Calculated properties

Calculations on the gas-phase dissociation OsO3F2⁺ → OsO2F2⁺ + O with ωB97M-V//ωB97X-D3(BJ) (remark: not checked against measurements; the double hybrid and the other functionals disagree) yield a 0 K dissociation energy of 1.44 eV. With ωB97M-V//ωB97X-D3(BJ), we obtain for the gas-phase reaction MoClI⁻ → MoCl + I⁻ (remark: not checked against measurements) a 0 K dissociation energy of 2.27 eV.